With PBEsol, we obtain for monoclinic La4GaSb (No. 15) a V/N of 29.7 Å^3/atom.
With PBEsol+DMFT, we obtain for the Cu_Si defect in D03 Fe3Si (Cu doping level: 12.5%) a largest lasting magnetic moment of any d shell in the paramagnetic regime of 2.292 μB and a largest instantaneous d-electron local moment of 2.576 μB.